[r2SCAN ΔSCF on r2SCAN+rVV10 geometries] aminated monoclinic HfO2(001), with 3.8 bridging NH2 and 3.8 bridging OH per nm², O atom (bonded to H and O, and to Hf of the surface) of intact adsorbed H2O2, coverage 0.95 per nm² (remark: not checked against measurements; the surface is metastable, as it has a lower form): initial-state part of the O 1s shift (relative to O bonded to H and O in gaseous H2O2) = 0.48 eV
[r2SCAN ΔSCF on r2SCAN+rVV10 geometries] OH-terminated α-cristobalite SiO₂(101) bearing 4.9 single Si–OH groups per square nanometer, O atom (in C4H10O2Sb; bonded to C and Sb) of the adsorbed product of the step O-H* + Sb(OEt)3 → O-Sb(OEt)2* + EtOH, adsorbed at an areal density of 0.61/nm² (remark: its lab check passed, but had no case like this; the product may have lower forms): initial-state part of the O 1s shift (relative to the substrate's own line) = -0.53 eV